DFT results

formula & symmetry & case & functional & result & lab value \\
\hline
AuLaSbH & #156 & - & HSE06 & lattice parameter along the a axis 4.553 Å; lattice parameter c 4.645 Å; crystal density 9.133 g/cc; mean nearest-neighbor separation 2.221 Å; average distance from Sb to its 3 nearest neighbors 2.734 Å & - \\
In3BN3P & P3m1 & - & r2SCAN & lattice parameter along the a axis 3.448 Å; lattice parameter c 11.51 Å; crystal density 5.997 g/cc; mean nearest-neighbor separation 1.987 Å; distance from indium to the closest atom in its first coordination shell 2.132 Å; distance from indium to the furthest atom in its first coordination sphere 2.152 Å & - \\
Hf4SrBa3O12 & #38 & - & PBEsol & lattice parameter along the a axis 8.250 Å; b lattice parameter 8.253 Å; lattice parameter c 8.316 Å; crystal density 8.244 g/cc; mean nearest-neighbor separation 2.209 Å; distance from oxygen to the closest atom in its first coordination shell 2.069 Å & - \\
In5GaP4Sb2 & C222 & +0.5% uniaxial strain along [010] & HSE06 & lattice parameter along the a axis 6.027 Å; b lattice parameter 18.22 Å; lattice parameter c 6.027 Å; crystal density 5.075 g/cc; mean nearest-neighbor separation 2.550 Å; distance from indium to the closest atom in its first coordination shell 2.575 Å & - \\
Zn2SSe & #115 & at 3 gigapascals & HSE06 & lattice parameter along the a axis 3.883 Å; lattice parameter c 10.96 Å; crystal density 4.857 g/cc; mean nearest-neighbor separation 2.366 Å; distance from sulfur to the closest atom in its first coordination shell 2.335 Å; distance from sulfur to the furthest atom in its first coordination sphere 2.335 Å & - \\
Ni2CoFe & #123 & -2% (001) biaxial strain & r2SCAN & lattice parameter along the a axis 3.412 Å; lattice parameter c 3.651 Å; crystal density 9.070 g/cc; mean nearest-neighbor separation 2.413 Å; distance from iron to the closest atom in its first coordination shell 2.413 Å; distance from iron to the furthest atom in its first coordination sphere 2.499 Å & - \\
Al3PAs2 & #119 & - & r2SCAN & lattice parameter along the a axis 3.967 Å; lattice parameter c 16.81 Å; crystal density 3.287 g/cc; mean nearest-neighbor separation 2.419 Å; distance from arsenic to the closest atom in its first coordination shell 2.446 Å; distance from arsenic to the furthest atom in its first coordination sphere 2.447 Å & - \\
YLiS2 & #141 & - & r2SCAN & lattice parameter along the a axis 5.427 Å; lattice parameter c 11.14 Å; crystal density 3.238 g/cc; mean nearest-neighbor separation 2.714 Å & - \\
SnIn2MgAs4 & #121 & - & HSE06 & lattice parameter along the a axis 6.101 Å; lattice parameter c 12.07 Å; crystal density 4.971 g/cc; mean nearest-neighbor separation 2.625 Å; distance from magnesium to the closest atom in its first coordination shell 2.620 Å; distance from magnesium to the furthest atom in its first coordination sphere 2.620 Å & - \\
VNbMgO2F8 & #8 & - & r2SCAN+D3(BJ) & lattice parameter along the a axis 8.712 Å; b lattice parameter 6.534 Å; crystal density 3.055 g/cc; mean nearest-neighbor separation 1.815 Å; interaxial angle β in the conventional cell 117.5 degrees & - \\
LaIBr2 & Cmc21 & - & r2SCAN+D3(BJ) & lattice parameter along the a axis 4.294 Å; b lattice parameter 13.46 Å; lattice parameter c 9.596 Å; crystal density 5.096 g/cc; mean nearest-neighbor separation 3.077 Å; distance from iodine to the closest atom in its first coordination shell 3.295 Å & - \\
rocksalt zirconium(IV) carbide & #225 & -2% uniaxial deformation along [111] & r2SCAN & lattice parameter along the a axis 4.694 Å; crystal density 6.633 g/cc; mean nearest-neighbor separation 2.347 Å; distance from carbon to the closest atom in its first coordination shell 2.347 Å; distance from carbon to the furthest atom in its first coordination sphere 2.347 Å; mean lateral strain ε_lat 0.434 % & unstrained ZrC (NaCl type, Fm-3m): a = 4.687 Å; unstrained ZrC (rocksalt, Fm-3m): density 6.5 g/cm³ (298 K) \\
AlCo2Ge2 & #164 & +2% (0001) biaxial strain & r2SCAN & lattice parameter along the a axis 4.103 Å; lattice parameter c 4.672 Å; crystal density 7.072 g/cc; mean nearest-neighbor separation 2.357 Å; distance from germanium to the closest atom in its first coordination shell 2.328 Å; distance from germanium to the furthest atom in its first coordination sphere 2.865 Å & - \\
Mn2SrBa2O8 & #166 & +1.5% (0001) biaxial strain & HSE06 & lattice parameter along the a axis 5.771 Å; lattice parameter c 20.84 Å; crystal density 4.973 g/cc; mean nearest-neighbor separation 1.876 Å; distance from barium to the closest atom in its first coordination shell 2.503 Å; distance from barium to the furthest atom in its first coordination sphere 2.957 Å & - \\
AgPd & #227 & - & r2SCAN & lattice parameter along the a axis 7.991 Å; crystal density 11.16 g/cc; mean nearest-neighbor separation 2.825 Å & - \\
Ga2AlBAs4 & P-42m & - & HSE06 & lattice parameter along the a axis 5.472 Å; lattice parameter c 5.434 Å; crystal density 4.867 g/cc; mean nearest-neighbor separation 2.262 Å & - \\